ordered W0.5Mo0.5N (P63/mmc) / r²SCAN / electronic density of states near the Fermi level (within about 0.4 eV): 0.395 states/eV per atom